How well do first-principles methods describe PdMg (P4/mmm)?

Lattice constant a: calculated: GGA-PBEsol 3.024 Å | experiment: 3.03 Å (CuAu I type (L1_0), primitive tetragonal cell)
Lattice constant c: calculated: GGA-PBEsol 3.386 Å | experiment: 3.42 Å (CuAu I type (L1_0))